In₃Ga₃PAs₅ [Pm, no. 6], neutral indium-on-gallium antisite defect (site 2 of 3), 24-atom cell, chemical potentials of the pure elements / DFT-r2SCAN / defect formation energy 0.21 eV
V₂PdAgS₄ [P3̄m1, no. 164], neutral vanadium-on-silver antisite defect, 32-atom cell, chemical potentials of the pure elements / DFT-PBEsol / defect formation energy 1.26 eV
ScAuO₃ [Cmmm, no. 65], neutral missing scandium atom, 30-atom cell, chemical potentials of the pure elements / DFT-HSE06 (remark: doubtful: it includes the strain energy of another functional's geometry) / defect formation energy 13.91 eV
Cd₃ZnSn₂O₈ [Pm, no. 6], neutral missing tin atom (site 2 of 2), 28-atom cell, chemical potentials of the pure elements / optB88-vdW (remark: doubtful: it includes the strain energy of another functional's geometry) / defect formation energy 10.30 eV
In₄Ga₃AlSb₈ [Pm, no. 6], neutral indium-on-gallium antisite defect (site 2 of 3), 32-atom cell, chemical potentials of the pure elements / optPBE-vdW (remark: doubtful: it includes the strain energy of another functional's geometry) / defect formation energy 0.31 eV
Sn₂Ge₅Se₃Te₄ [P1, no. 1], neutral missing selenium atom (4-fold site), 28-atom cell, chemical potentials of the pure elements / WC (remark: doubtful: it includes the strain energy of another functional's geometry) / defect formation energy 2.08 eV
PtAu2Cu3 [C2/m], neutral Cu-on-Pt antisite, 36-atom cell, from the pure elements / r2SCAN+D3(BJ)-ATM (remark: doubtful: it includes the strain energy of another functional's geometry) / defect formation energy 0.46 eV
Na2LiRhH6 [P-3m1], neutral Li interstitial, 60-atom cell, from the pure elements / DFT-PBEsol / defect formation energy 0.26 eV
TiMoNi₄Si₉ [Cm, no. 8], neutral missing nickel atom (site 4 of 4), 45-atom cell, chemical potentials of the pure elements / DFT-HSE06 (remark: doubtful: it includes the strain energy of another functional's geometry) / defect formation energy 2.50 eV
TiCu₂Al₃ [Pm, no. 6], neutral missing copper atom (9-fold site), 24-atom cell, chemical potentials of the pure elements / DFT-PBEsol / defect formation energy 0.94 eV
LuCr4Al8 [I4/mmm], neutral Lu-on-Al antisite (12-fold site), 26-atom cell, from the pure elements / DFT-PBEsol (remark: doubtful) / defect formation energy 1.94 eV
Ni₈CuSn₂Sb [Cm, no. 8], neutral antimony-on-copper antisite defect, 48-atom cell, chemical potentials of the pure elements / DFT-HSE06 (remark: doubtful: it includes the strain energy of another functional's geometry) / defect formation energy 1.00 eV